Computed values

- trigonal PbSiGe2 (P3m1), neutral vacant Pb site (next to 3 Ge and 1 Si), 32-atom cell, chemical potentials of the pure elements: LAK (remark: doubtful: it includes the strain energy of another functional's geometry) ΔEf 0.21 eV
- rhombohedral ordered W0.5Mo0.5S2 (R3m), neutral F interstitial, 24-atom cell, chemical potentials of the pure elements: rev-vdW-DF2 (remark: doubtful: it includes the strain energy of another functional's geometry) ΔEf 0.20 eV
- 1T-TiS2, neutral Ti interstitial, +1.5% biaxial (0001) strain, 27-atom supercell, Ti-rich conditions: DFT-LDA (remark: doubtful: it includes the strain energy of another functional's geometry) ΔEf -3.38 eV
- trigonal ScCuS2 (P3m1), neutral vacant Cu site, 36-atom cell, chemical potentials of the pure elements: DFT (PBE) ΔEf 0.45 eV